HSE06 on a learned potential's paths predicts that vacancy-mediated S self-diffusion in rock-salt MnS (ion charge: -2, path: the easiest) has an E$_m$ of 1.60 eV.
DFT-r2SCAN predicts that a (131)-oriented Sn$_2$PdLa surface (space group Cmcm) (terminated by Pd over Sn) has an outward relaxation of surface Pd atoms relative to the slab center of -0.65 Å.